Sb2Se3 in Pnma, sheet, 2L by LDA => computed lowest direct band-gap energy E_dir 0.824 eV [experiment: bulk Sb2Se3 (orthorhombic, Pnma): smallest direct gap 1.17 eV (298 K)]
ordered In0.6Al0.4As0.4Sb0.6 in Imm2, (100) facet, slab thickness = 6.7 Å by PBE+D3(BJ) (remark: doubtful: the gap is so narrow that the bands may be crossed or inverted) => computed lowest direct band-gap energy E_dir 0.546 eV
zircon-type HfSiO4 by HSE06@PBE => computed lowest direct band-gap energy E_dir 7.832 eV
alpha-SnO in P4/nmm, sheet, 3 layers by LDA => computed lowest direct band-gap energy E_dir 1.728 eV [experiment: bulk SnO (P4/nmm): smallest direct gap 2.27 eV]
ordered In0.5Al0.5N in P3m1, (11-20) facet, slab thickness = 8.3 Å by HSE06@PBE => computed lowest direct band-gap energy E_dir 1.976 eV [experiment: In0.5Al0.5N (alloy, wurtzite, P63mc): optical gap 2.56 eV (film, sputtered on sapphire, degenerate n-type 10^20-10^21 cm-3, Burstein-Moss shifted)]
ordered Ga0.75Al0.25As in P3m1 by HSE06@PBE => computed lowest direct band-gap energy E_dir 1.391 eV [experiment: Ga0.75Al0.25As (alloy, F-43m): band gap 1.81 eV (film, 300 K, direct, reflectivity)]
monoclinic NaOH in P2_1/m by LDA => computed lowest direct band-gap energy E_dir 2.829 eV
Mg2AsI in P3m1, (11-20) surface, 8.2 Å film by SCAN => computed lowest direct band-gap energy E_dir 1.785 eV